{"compound": "Si3N4(0001) (β phase, NH2: 6.0 nm⁻², NH: 6.0 nm⁻²)", "system": "surface N atom (bonded to 2 H and Si, and to Ga of the adsorbate; donating an H bond to N; level with the adsorbate-free surface's top heavy atom) beside intact adsorbed GaMe3, coverage 0.67 per nm²", "method": "PBEsol ΔSCF on r²SCAN+rVV10 geometries", "remark": "its lab check passed, but had no case like this", "E_B(N 1s) (adsorbate-free surface E_vac = 0, calibrated to one experimental line) [eV]": 402.51, "N 1s relative binding energy (substrate line set to zero) [eV]": 1.96}
{"compound": "h-BN", "space_group": "P63/mmc", "system": "Si on B's site next to interstitial H, at the measured lattice, charge 0, C3v symmetry", "method": "RPBE", "H-Si bond distance at the defect site [Å]": 1.447}
{"compound": "O vacancy near the o-Hf0.5Zr0.5O2(100)/a-SiO2 interface", "system": "1.8 Å into the orthorhombic Hf0.5Zr0.5O2 from interface 2, at a site bonded to 1 Hf + 2 Zr", "method": "HSE06", "remark": "one site in one model; this method missed its lab check", "Fermi level above the amorphous SiO2 VBM at which charge states 0 and -2 have equal formation energy [eV]": 5.39, "trap level (0/-2) below E_C of a-SiO2 [eV]": 2.08}
{"compound": "tetragonal Hf0.5Zr0.5O2:Sc,Nb (P42/nmc, 12.5% Sc and 12.5% Nb relative to all cations)", "system": "stress-free, one quasi-random Hf12Zr12Sc4Nb4O64 cell", "method": "LDA", "remark": "the same calculation in r2SCAN+rVV10 missed its lab check", "direction-averaged clamped-strain static permittivity": 43.9, "ε_min^S (static, smallest principal value)": 21.0, "middle principal static relative permittivity at fixed strain": 52.0, "greatest principal value of the static relative permittivity tensor at zero strain change": 58.6}